Calculated properties

Q: What does transition-state theory on rev-vdW-DF2//r²SCAN+rVV10 give for the reaction Ru(tmm)(CO)3 → C7H5O3Ru* + H* (by C-H scission; Ru(tmm)(CO)3 = tricarbonyl(trimethylenemethane)ruthenium) at a full inhibitor layer of butylphosphonic acid (bound by BuPO3H2 → PC4H10O3* + ½ H2; 4.8 per nm²) on clean (111) facet of Pt (1.67 nm² cell, gas at 10 Pa) (remark: not checked against measurements; from a constrained structure, not a true saddle; the final products' energy is unknown; with estimated vibrations)?
A: The lg(r_net / s⁻¹) per site, competing pathways excluded, T = 150 °C is -68.1, the lg(r_net / s⁻¹) per site, competing pathways excluded, T = 250 °C is -55.4 and the lg(r_net / s⁻¹) per site, competing pathways excluded, T = 350 °C is -46.8.

Task: estimate the rev-vdW-DF2//r²SCAN+rVV10 result for the reaction Mo(CO)6 → MoC6O6* (in which its C bonds to the surface's N) on TiN (100), bare (1.16 nm² cell) (remark: not checked against measurements).
Answer: adsorbed-product state energy with respect to the isolated reactants -0.99 eV

Task: estimate the transition-state theory on HSE06-D3(BJ)//r²SCAN+rVV10 result for the reaction N-H* + HfCl4 → N-HfCl3* + HCl at a full inhibitor layer of pinacolborane (bound by HBpin + H* → BC6H12O2* + H2; 1.7 per nm²) on amorphous Si3N4 with surface densities of 4.3 NH2 and 4.3 NH per nm² (1.16 nm² cell, gas at 10 Pa) (remark: not checked against measurements; its edge-sharing tetrahedra may be unusually reactive; one patch of a glass that a learned potential made; the separated products may be too high; the slab has a lower form; with estimated vibrations).
Answer: k_B T² d ln k_des/dT for the gaseous product at 250 °C 0.55 eV and log10(k_des/s⁻¹) of the gaseous product at 250 °C 10.5

Task: estimate the transition-state theory on optB88-vdW//r²SCAN+rVV10 result for the reaction O-H* + NiCp2 → O-Ni(C5H5)* + CpH (NiCp2 = bis(cyclopentadienyl)nickel) on a-SiO2 (4.1 OH/nm²) (1.45 nm² cell, gas at 10 Pa) (remark: r2SCAN+rVV10 missed its lab check on sticking probabilities; its electronic state is in doubt; one patch of a glass that a learned potential made; the adsorbed and transition states count from slightly different forms of the surface; the reference surface relaxed to a lower form; the slab has a lower form).
Answer: lg(r_net / s⁻¹) per site, competing pathways excluded, T = 150 °C 0.6, lg(r_net / s⁻¹) per site, competing pathways excluded, T = 250 °C 0.5, lg(r_net / s⁻¹) per site, competing pathways excluded, T = 350 °C 0.5 and lg(r_net / s⁻¹) per site, competing pathways excluded, T = 450 °C 0.4

Q: What does HSE06-D3(BJ)//r²SCAN+rVV10 give for the reaction [C4H9S]* + MoO2Cl2 → Cl* + [C4H9S]MoO2Cl at a full inhibitor layer of butanethiol (bound by BuSH + OH* → C4H9S* + H2O; 5.8 per nm²) on hydroxylated (0001) face of hexagonal La2O3 at an areal OH density of 10.0 nm⁻² (1.20 nm² cell) (remark: not checked against measurements; from a constrained structure, not a true saddle; the constraint may raise the top; the slab has a lower form; the surface has many forms, and lower ones may exist)?
A: The energy of the transition state with respect to the separated reactants is 0.66 eV and the activation barrier relative to the adsorbed state is 1.01 eV.

Task: estimate the transition-state theory on ωB97M-V//r²SCAN+rVV10 result for H2 adsorbed on amorphous HfO2 with 6.7 OH groups per square nanometer and the Mo(CO)5 adsorbate left when Mo(CO)6 reacts and CO leaves (1.19 nm² cell) (remark: not checked against measurements; one patch of a glass that a learned potential made).
Answer: base-10 logarithm of the rate constant for desorption of the intact molecule in s⁻¹ at 150 °C 12.9, base-10 logarithm of the rate constant for desorption of the intact molecule in s⁻¹ at 250 °C 13.0, base-10 logarithm of the rate constant for desorption of the intact molecule in s⁻¹ at 350 °C 13.1 and base-10 logarithm of the rate constant for desorption of the intact molecule in s⁻¹ at 450 °C 13.1

Q: What does optB88-vdW//r²SCAN+rVV10 give for the reaction MoF6 → MoF4* + F* + F* at a full inhibitor layer of pyridine (bound by pyridine → C5H4N* + ½ H2; 4.6 per nm²), less one molecule per cell, on clean (110) facet of Mo (1.54 nm² cell) (remark: not checked against measurements; the inhibitors move aside, over an unknown barrier)?
A: The adsorbed-product state energy with respect to the isolated reactants is -3.33 eV.

Q: What does optB88-vdW//r²SCAN+rVV10 give for H2 adsorbed on a-WO3 (4.1 OH nm⁻²), modelling the native oxide of tungsten, bearing the surface product of O-H* + MoOCl4 → O-MoOCl3* + HCl (1.46 nm² cell) (remark: not checked against measurements; one patch of a glass that a learned potential made; the precursor's own reaction is doubtful; the reference surface relaxed to a lower form)?
A: The molecular adsorption energy (negative if bound) is -0.14 eV.

Task: estimate the r²SCAN+rVV10 result for the reaction Ru(cymene)(chd·H)* + H2 → RuH(cymene)(chd·H)* + H* (with that H on an atom that held the fragment) on non-crystalline Ta2O5 (OH coverage 4.7 nm⁻²) carrying the adduct of O-H* + Ru(cymene)(chd) → O-Ru(cymene)(chd·H)* (1.27 nm² cell) (remark: not checked against measurements; a product has no bond to the surface, and might desorb; one patch of a glass that a learned potential made; other bonds change too; the slab has a lower form).
Answer: adsorbed-product state energy with respect to the isolated reactants -0.37 eV

Task: estimate the transition-state theory on r²SCAN+rVV10 result for the reaction Mo(CO)6 → Mo(CO)5* + CO at a full inhibitor layer of trimethoxy(phenyl)silane (bound by SiPh(OMe)3 + H* → SiC8H11O2* + CH4O; 1.8 per nm²), less one molecule per cell, on amorphous Al2O3 with 7.2 OH per nm² (1.11 nm² cell, gas at 10 Pa) (remark: not checked against measurements; one patch of a glass that a learned potential made; the slab has a lower form; with estimated vibrations).
Answer: lg(r_net / s⁻¹) per site, competing pathways excluded, T = 150 °C -5.4, lg(r_net / s⁻¹) per site, competing pathways excluded, T = 250 °C -4.4 and lg(r_net / s⁻¹) per site, competing pathways excluded, T = 350 °C -3.8

Q: What does transition-state theory on optB88-vdW//r²SCAN+rVV10 give for the reaction [C4H9S]* + ZrCp(NMe2)3 → NMe2* + [C4H9S]Zr(C5H5)(NMe2)2 (ZrCp(NMe2)3 = (cyclopentadienyl)tris(dimethylamido)zirconium) at a full inhibitor layer of butanethiol (bound by BuSH → C4H9S* + ½ H2; 6.1 per nm²), less one molecule per cell, on clean (110) facet of W (1.48 nm² cell, gas at 10 Pa) (remark: not checked against measurements; from a constrained structure, not a true saddle; the final products' energy is unknown; the reference layer relaxed to a lower form; with estimated vibrations)?
A: The lg(r_net / s⁻¹) per site, competing pathways excluded, T = 150 °C is -77.1, the lg(r_net / s⁻¹) per site, competing pathways excluded, T = 250 °C is -63.8 and the lg(r_net / s⁻¹) per site, competing pathways excluded, T = 350 °C is -54.7.

Task: estimate the HSE06-D3(BJ)//r²SCAN+rVV10 result for the reaction [C6H5N]H* + MoCl5 → [C6H5N]MoCl4* + HCl at a full inhibitor layer of aniline (bound by aniline + OH* → C6H6N* + H2O; 4.9 per nm²) on hydroxyl-covered wurtzite ZnO(0001) (bridging OH coverage 5.6 nm⁻²) (1.44 nm² cell) (remark: not checked against measurements; from a constrained structure, not a true saddle; the adsorbed precursor is ionized, so this holds only at about one per cell; the polar slab has an unscreened field).
Answer: activation barrier relative to the adsorbed state 4.15 eV

Q: What does rev-vdW-DF2//r²SCAN+rVV10 give for the reaction HfCp(NMe2)3 → C11H22HfN3* + H* (by C-H scission; HfCp(NMe2)3 = (cyclopentadienyl)tris(dimethylamido)hafnium) at a full inhibitor layer of thiophene (bound by thiophene → C4H3S* + ½ H2; 4.7 per nm²), less one molecule per cell, on bare Cu(111) (1.48 nm² cell) (remark: not checked against measurements)?
A: The energy of the transition state with respect to the separated reactants is 0.37 eV, the activation barrier relative to the adsorbed state is 0.98 eV and the inhibitor-induced shift in transition-state energy (inhibited minus uninhibited surface, each at its best site) is 0.71 eV.

Task: estimate the rev-vdW-DF2//r²SCAN+rVV10 result for the reaction [C8H17S]* + HfCl4 → Cl* + [C8H17S]HfCl3 at a full inhibitor layer of 1-octanethiol (bound by OctSH → C8H17S* + ½ H2; 5.7 per nm²) on clean (0001) facet of Ru (1.57 nm² cell) (remark: not checked against measurements; the top may be a constrained point on the way into the layer).
Answer: energy of the transition state with respect to the separated reactants 3.11 eV

Q: What does r²SCAN+rVV10 give for H2 adsorbed on AlN(0001), with NH2 on three in four of the top Al atoms and NH3 on the rest, carrying the product of N-H* + MoCp2H2 → N-MoH2(C5H5)* + CpH (1.00 nm² cell) (remark: the polar slab has an unscreened field; the precursor's own reaction is doubtful)?
A: The dipole moment change per cell upon adsorption (positive end outward = positive) is 0.00 e Å, the zero-point energy (ZPE) contribution to the adsorption energy is 0.06 eV and the adsorption entropy from harmonic vibrational frequencies at 250 °C and 1 bar is -76 J/(mol K).

Q: What does r²SCAN+rVV10 give for the reaction C3H9OSi* + H2 → C3H10OSi + H* at a full inhibitor layer of (dimethylamino)trimethylsilane (bound by SiMe3(NMe2) + H* → SiC3H9* + C2H7N; 2.8 per nm²) on OH-covered wurtzite CoO(0001) (5.7 bridging OH/nm²) as a model for the native oxide on Co (1.40 nm² cell)?
A: The length of the H-Co bond created by the reaction, measured in the product is 1.59 Å.

Q: What does transition-state theory on r²SCAN+rVV10 give for (cyclopentadienyl)tris(dimethylamido)hafnium adsorbed on Si(100)-(2×1), with one OH and one H on each dimer, and every OH on the same side of the row (1.18 nm² cell) (remark: not checked against measurements)?
A: The Arrhenius E_a for molecular desorption at 250 °C is 0.89 eV, the base-10 logarithm of the Arrhenius A factor for non-dissociative desorption in s⁻¹ at 250 °C is 20.6, the base-10 logarithm of the rate constant for desorption of the intact molecule in s⁻¹ at 150 °C is 10.0 and the base-10 logarithm of the rate constant for desorption of the intact molecule in s⁻¹ at 250 °C is 12.0.

Q: What does HSE06-D3(BJ)//r²SCAN+rVV10 give for a full inhibitor layer of (dimethylamino)trimethylsilane (bound by SiMe3(NMe2) + H* → SiC3H9* + C2H7N) on Si0.5Ge0.5(100) with Si–Ge dimers each carrying OH on the Si and H on the Ge, the OH alternating sides along the row (1.22 nm² cell, 3.3 molecules per nm²) (remark: r2SCAN+rVV10 missed its lab check on layers' densities and losses)?
A: The total reaction energy of the layer divided by its number of molecules is -1.08 eV.

Task: estimate the r²SCAN+rVV10 result for the reaction [C2H5O]* + HfCl4 → Cl* + [C2H5O]HfCl3 at a full inhibitor layer of ethanol (bound by EtOH → C2H5O* + ½ H2; 7.8 per nm²), less one molecule per cell, on uncovered cubic TaN(100) in a distorted form (1.54 nm² cell) (remark: not checked against measurements; the ideal slab's distortion is peculiar to this cell).
Answer: ΔE_rxn (separated reactants → separated products) 0.03 eV

Q: What does transition-state theory on rev-vdW-DF2//r²SCAN+rVV10 give for the reaction [C2H5O]* + MoCl5 → Cl* + [C2H5O]MoCl4 at a full inhibitor layer of ethanol (bound by EtOH + OH* → C2H5O* + H2O; 4.5 per nm²) on hydroxylated (-111) surface of monoclinic ZrO2, with 4.5 bridging OH groups per nm² (1.33 nm² cell, gas at 10 Pa) (remark: not checked against measurements; from a constrained structure, not a true saddle; the top may be a constrained point on the way into the layer; with estimated vibrations)?
A: The Arrhenius activation energy of the reaction from the adsorbed state at 400 °C is 0.23 eV, the log10 of the forward rate constant from the adsorbed state (s⁻¹) at 400 °C is 10.3 and the log10 γ (γ = reaction probability per collision) at 400 °C is -3.3.

Task: estimate the transition-state theory on optB88-vdW//r²SCAN+rVV10 result for the reaction Hf(NEtMe)4 → C12H31HfN4* + H* (by C-H scission; Hf(NEtMe)4 = tetrakis(ethylmethylamido)hafnium) on bare W-terminated (0001) WC (0.88 nm² cell, gas at 10 Pa) (remark: r2SCAN+rVV10 missed its lab check on sticking probabilities; a lower, reacted state exists; crowded by its periodic images).
Answer: Arrhenius activation energy of the reaction from the adsorbed state at 250 °C 0.36 eV, log10 of the forward rate constant from the adsorbed state (s⁻¹) at 250 °C 8.9, log10 of the reverse rate constant in s⁻¹ at 250 °C 3.3 and log10 γ (γ = reaction probability per collision) at 250 °C 0.0

Q: What does transition-state theory on ωB97M-V//r²SCAN+rVV10 give for aniline adsorbed on 2×1-reconstructed Ge(100) with both atoms of each dimer terminated by one H apiece (1.28 nm² cell, gas at 10 Pa) (remark: not checked against measurements)?
A: The common logarithm of the fraction of sites occupied by the intact molecule at equilibrium at 250 °C, disregarding reactions is -8.3.

Q: What does transition-state theory on r²SCAN+rVV10 give for tetrakis(ethylmethylamido)hafnium adsorbed on model Ru native oxide: disordered RuO2 overlayer on Ru(0001), 3.8 OH per nm² (1.57 nm² cell, gas at 10 Pa) (remark: not checked against measurements; a lower, reacted state exists; includes a change of the surface's moments; includes a rearrangement of the surface; one patch of a glass that a learned potential made)?
A: The common logarithm of the fraction of sites occupied by the intact molecule at equilibrium at 250 °C, disregarding reactions is 0.0.